DFT results

formula; symmetry; method; result
Sc8AlC4; I4/m; r2SCAN; "mean Bader charge on scandium atoms 1.46 e; mean Bader charge on aluminum atoms -2.06 e; mean Bader charge on carbon atoms -2.41 e"
AgMn2S4; P2/m; r2SCAN; "mean Bader charge on silver atoms 0.55 e; mean Bader charge on manganese atoms 1.35 e; mean Bader charge on sulfur atoms -0.81 e"
Mg6Pd5Sn; Immm; r2SCAN; "mean Bader charge on magnesium atoms 1.58 e; mean Bader charge on palladium atoms -1.68 e; mean Bader charge on tin atoms -1.09 e"
TmCuS2; Pnma; r2SCAN; "mean Bader charge on thulium atoms 1.96 e; mean Bader charge on copper atoms 0.49 e; mean Bader charge on sulfur atoms -1.23 e"
Sr2La3Co4FeO15; R3m; r2SCAN+U; "mean Bader charge on strontium atoms 1.63 e; mean Bader charge on lanthanum atoms 2.18 e; mean Bader charge on cobalt atoms 1.61 e; mean Bader charge on iron atoms 1.95 e; mean Bader charge on oxygen atoms -1.21 e"
Ti3NiIr2In2Ga; Amm2; r2SCAN; "mean Bader charge on titanium atoms 1.46 e; mean Bader charge on nickel atoms -0.82 e; mean Bader charge on iridium atoms -1.82 e; mean Bader charge on indium atoms 0.02 e; mean Bader charge on gallium atoms 0.03 e"
Li2UZr2Se6; C2/m; r2SCAN; "mean Bader charge on lithium atoms 0.91 e; mean Bader charge on uranium atoms 1.83 e; mean Bader charge on zirconium atoms 1.91 e; mean Bader charge on selenium atoms -1.25 e"
Rh2Ir3Pt2; Cmmm; r2SCAN; "mean Bader charge on rhodium atoms 0.18 e; mean Bader charge on iridium atoms 0.00 e; mean Bader charge on platinum atoms -0.18 e"